DFT results

3C-elemental silver(001) surface, d$_{slab}$ = 18.2 Å / PET-OMAD-S (machine-learned potential) / surface energy: 1.16 J/m²; vs observed: Ag (Fm-3m): mean surface energy = 1.14 J/m²
trigonal PtNi$_2$CuAl$_6$(11$\bar{2}$0) surface (P3m1), d$_{slab}$ = 8.2 Å / r2SCAN / surface energy: 1.61 J/m²
hexagonal La2O2S (P-3m1), (10-11) surface, 12.4 Å film / r2SCAN / surface energy: 0.63 J/m²
tetragonal diplatinum silicide(101) surface, d$_{slab}$ = 9.8 Å / WC (remark: doubtful: it includes the strain energy of another functional's geometry) / surface energy: 1.49 J/m²
gamma-alane(010) surface, d$_{slab}$ = 7.3 Å / PBE (remark: doubtful: it includes the strain energy of another functional's geometry) / surface energy: 0.25 J/m²
AuCuCd2Pb2 (F222), (110) face, film thickness 7.1 Å / PET-MAD-S 1.6 (machine-learned potential) / surface energy: 0.58 J/m²
Li2Sn5 (P4/mbm), (100) surface, 10.2 Å film / PET-OMAD-S (machine-learned potential) / surface energy: 0.48 J/m²
tetragonal Sn$_3$Si(110) surface (I$\bar{4}$2d), d$_{slab}$ = 11.2 Å / LDA (remark: doubtful: it includes the strain energy of another functional's geometry) / surface energy: 0.57 J/m²
β-nickel monoaluminide(110) surface, d$_{slab}$ = 8.1 Å / EAM (force field) (remark: doubtful: this method may have relaxed the cell to another structure than the given one) / surface energy: 1.10 J/m²
monoclinic CoNiCuSn(010) surface (P2$_1$/m), d$_{slab}$ = 6.4 Å / PBE / surface energy: 1.15 J/m²
monoclinic Al$_6$As$_4$SbP(010) surface (Cm), d$_{slab}$ = 12.3 Å / PBEsol+D3(BJ) (remark: doubtful: it includes the strain energy of another functional's geometry) / surface energy: 1.05 J/m²
cubic PdTe$_2$ (palladium ditelluride) (Pa$\bar{3}$), (111) face, d$_{slab}$ = 3.8 Å / r2SCAN / surface energy: 0.61 J/m²